Simulation summary

## SrGdFe4C4 (space group P4/mmm)
r2SCAN results
Gd magnetic moment: 7.05 μ_B

## CuCoGaO₄ (space group Imma)
r²SCAN+U results
E_hull: 61 meV/atom
crystal density: 5.93 g/cm3

## PdCu₆Au (space group P6̄m2)
r2SCAN results
density of states at the Fermi energy: 0.27 per eV per atom

## ScPtAs (space group P6̄2m)
r2SCAN results
EFG V_zz (Sc): -1.76 ×10²¹ V/m²
η_Q(Sc): 0.76
abs(C_Q) for Sc: 9.38 MHz
frequency of the uppermost Sc NQR line: 1.88 MHz

## Zr₃Co₃Zn (space group Cmcm)
r2SCAN results
nearest-neighbour Co–Co distance: 2.34 Å
d_NN(Co–Zn): 2.46 Å
d_NN(Zr–Co): 2.46 Å

## Rb₂TlGaF₆ (space group Fm3̄m)
r2SCAN results
formation energy per atom: -2.80 eV per atom

## Ba₃TeSe₂ (space group Immm)
r²SCAN+SOC results
spin-orbit splitting energy Δ_0 of the valence band: 0.60 eV
valence-band spin splitting: 0.00 meV
valence-band spin-splitting coefficient α: 0.00 eV Å
conduction-band spin splitting Δ_c: 0.00 meV
conduction-band spin-splitting coefficient α: 0.00 eV Å

## iron(III) metaphosphate (space group Cc)
r²SCAN+U results
elastic stiffness C46: 0.8 GPa